AlGaF6 [R-3] by DFT (PBEsol) (remark: doubtful: it includes the strain energy of another functional's geometry) => alloy formation enthalpy from the R-3c parent compounds GaF3 and AlF3 5.426 meV per atom